Simulation summary

* Nb2O5 (C2/m, #12), +1% uniaxial strain along [001]: MS-B86bl (remark: doubtful: it relaxed to a cell whose proportions differ from the given one's by over 8%) E_strain -0.051 meV atom⁻¹, axial stress under uniaxial loading (tensile positive) 0.136 GPa
* BaBi2Al2O7 (R32, #155), -0.75% biaxial strain in the (0001) plane: AM05 E_strain 0.772 meV atom⁻¹, average of the two in-plane principal stresses (tension taken as positive) -0.920 GPa
* MgPb2Se3 (P-3m1, #164), +2.4% biaxial strain in the (0001) plane: PET-OMat-S (machine-learned potential) E_strain 6.634 meV atom⁻¹, average of the two in-plane principal stresses (tension taken as positive) 1.600 GPa
* ordered Si0.5Ge0.125Sn0.375 (P2, #3), -1.2% uniaxial strain along [001]: r²SCAN E_strain 0.951 meV atom⁻¹, axial stress under uniaxial loading (tensile positive) -0.989 GPa
* ordered Sn0.4Ge0.6S0.4Se0.6 (R3m, #160), -0.75% uniaxial strain along [0001]: GGA-PBEsol (remark: doubtful: it relaxed to a cell whose proportions differ from the given one's by over 8%) E_strain 0.162 meV atom⁻¹, axial stress under uniaxial loading (tensile positive) -0.316 GPa
* Cd3ZnSe4 (Amm2), +1.2% shear strain between [010] and [100]: GGA-PBEsol E_strain 0.124 meV atom⁻¹, shear stress 0.124 GPa
* Rb2NaP (P6_3/mmc, #194), -1.5% biaxial strain in the (0001) plane: rSCAN E_strain 1.983 meV atom⁻¹, average of the two in-plane principal stresses (tension taken as positive) -0.556 GPa
* rhombohedral Bi2Te3, -3.6% uniaxial strain along [1-100]: PET-OMat-S+D3(BJ) (machine-learned potential) E_strain 4.733 meV atom⁻¹, axial stress under uniaxial loading (tensile positive) -1.210 GPa
* CdHg5S4Te2 (P3m1, #156), +3% uniaxial strain along [11-20]: Stillinger-Weber (force field) E_strain 3.864 meV atom⁻¹, axial stress under uniaxial loading (tensile positive) 1.542 GPa
* hexagonal GeSb4Te7 (P-3m1, #164), +0.75% uniaxial strain along [11-20]: rVV10 E_strain 0.304 meV atom⁻¹, axial stress under uniaxial loading (tensile positive) 0.389 GPa
* In2AlN3 (P3m1), -3% biaxial strain in the (0001) plane: r²SCAN E_strain 26.38 meV atom⁻¹, average of the two in-plane principal stresses (tension taken as positive) -10.41 GPa
* CoNiTe2O2 (P4mm, #99), +1.2% biaxial strain in the (001) plane: GGA-PBEsol (remark: doubtful) E_strain 2.852 meV atom⁻¹
* YScIn2N4 (C2/m), +1.2% biaxial strain in the (001) plane: GGA-PBEsol E_strain 3.416 meV atom⁻¹, average of the two in-plane principal stresses (tension taken as positive) 3.490 GPa
* Cu2ZnSiS4 (Pmn2_1, #31), +2.25% uniaxial strain along [001]: r²SCAN E_strain 4.170 meV atom⁻¹, axial stress under uniaxial loading (tensile positive) 3.313 GPa
* BeHg3TeS3 (R3m, #160), -2.4% uniaxial strain along [1-100], other dimensions held: MACE-MPA-0 (machine-learned potential) E_strain 3.109 meV atom⁻¹, axial stress under uniaxial loading (tensile positive) -1.636 GPa
* BaScGeF (P4/nmm), -1% biaxial strain in the (110) plane: BEEF-vdW E_strain 1.446 meV atom⁻¹, average of the two in-plane principal stresses (tension taken as positive) -0.779 GPa
* ordered Ga0.5Al1.5NP (P3m1, #156), +4.5% biaxial strain in the (0001) plane: r²SCAN E_strain 38.81 meV atom⁻¹, average of the two in-plane principal stresses (tension taken as positive) 8.176 GPa
* β-GaSe, +0.75% uniaxial strain along [1-100]: rVV10 E_strain 0.349 meV atom⁻¹, axial stress under uniaxial loading (tensile positive) 0.577 GPa
* HgPtCl6 (C2/m, #12), -3% uniaxial strain along [001]: r²SCAN+D3(BJ) E_strain 2.146 meV atom⁻¹, axial stress under uniaxial loading (tensile positive) -0.950 GPa
* ZnSiN2 (R-3m), +1% uniaxial strain along [11-20], other dimensions held: r²SCAN E_strain 1.432 meV atom⁻¹, axial stress under uniaxial loading (tensile positive) 5.468 GPa
* CsSbCl6 (R-3, #148), +2.4% biaxial strain in the (0001) plane: r²SCAN E_strain 1.908 meV atom⁻¹, average of the two in-plane principal stresses (tension taken as positive) 0.374 GPa
* Ca2AsPS6 (R3, #146), -0.5% biaxial strain in the (0001) plane: vdW-DF3-opt2 E_strain 0.339 meV atom⁻¹, average of the two in-plane principal stresses (tension taken as positive) -0.437 GPa
* LiSr2AgO4 (P4/mmm, #123), -3% uniaxial strain along [001]: AM05 E_strain 6.516 meV atom⁻¹, axial stress under uniaxial loading (tensile positive) -5.072 GPa
* KHBr2 (R-3m, #166), -3.6% uniaxial strain along [1-100], other dimensions held: r²SCAN E_strain 1.654 meV atom⁻¹, axial stress under uniaxial loading (tensile positive) -0.405 GPa